DFT results

formula  symmetry  theory  absorption of a small sphere in water (400 to 700 nm) [μm²/μm³]  absorption of a small sphere in water (700 to 1350 nm) [μm²/μm³]
Sc2Co3Zn  R-3m  r²SCAN  15  5.1
monoclinic Ca₂YHfAs₄  P2/m  r²SCAN  20  8.3